DFT results

amorphous In-Ga-Zn oxide (In:Ga:Zn = 1:4:1), O atom (neighbours Ga at 1.91 Å (which has 5 O), Zn at 2.03 Å (5 O), Zn at 2.06 Å (4 O), In at 2.11 Å (6 O)), defect-free, quenched sample 7, 1 eV broadening, energy scale calibrated to ZnO's measured peak
functional: LAK with a full core hole on r²SCAN geometries
remark: not checked against measurements; a learned potential made the glass
cross-section at the top of the only O K-edge NEXAFS peak: 1.23 Mb

a-GaZnO (Ga:Zn = 2:1), O atom (neighbours Ga at 1.97 Å (which has 4 O), Zn at 1.97 Å (4 O), Zn at 2.10 Å (4 O), Zn at 2.11 Å (4 O); 3.89 Å from the defect) at an O vacancy (charge 0; the missing O was bonded to 3 Ga; nearest metals Ga at 1.6 Å, Ga at 1.7 Å, Zn at 3.4 Å, Zn at 3.4 Å and Ga at 3.5 Å), broadening width 1 eV, energies corrected to reproduce the experimental peak in ZnO
functional: LAK with a full core hole on r²SCAN geometries
remark: not checked against measurements; a learned potential made the glass; includes a lasting rearrangement of the glass
absolute height of the 1st of 3 peaks in the oxygen K-edge absorption spectrum: 1.57 Mb
X-ray absorption cross-section σ at the 2nd of 3 O K-edge peaks: 0.48 Mb
peak absorption cross section σ_peak at the oxygen K edge (3rd peak out of 3): 0.45 Mb